DFT results

Formula  Symmetry  Case  Theory  Remark  Result
Ga7AlAs8  No. 216  Ti interstitial, ordered alloy  r2SCAN with HSE06 band edges  a lower state may be missing; a further charge may be stable  highest stable charge 2 e; lowest stable charge 0.00 e
Mg3CdTe4  No. 215  Si at the Te position, ordered alloy  HSE06 hybrid DFT  a further charge may be stable; a charge may not be stable  highest stable charge 4 e